With PBEsol+DMFT, we obtain for CaGa2Rh3 [No. 191] a largest screened d-shell local moment in the paramagnetic phase of 0.066 μB, a largest instantaneous d-shell moment m_inst of 1.140 μB and a mass enhancement m*/m of 1.122.

With r2SCAN, we obtain for YCo2Zn [R3m] (remark: doubtful; without LO-TO splitting) an ω_max(Γ) of 286 cm⁻¹.

With HISS, we obtain for Sc4Se3STe2 [C2] a V/N of 26.5 Å^3/atom.

Calculations on CrNb3V2 [No. 65] (+3.6% biaxial strain parallel to (001)) with PET-MAD-S 1.6 (machine-learned potential) yield a lowest ω_opt(Γ) (< 0 if imaginary) of 118.5 cm⁻¹.